Simulation summary

formula, theory, "E_vac − E_CBM (HSE06, most stable face) [eV]"
(010)-oriented wolframite-type nickel molybdate surface, "HSE06, with the vacuum from r²SCAN+rVV10", 4.06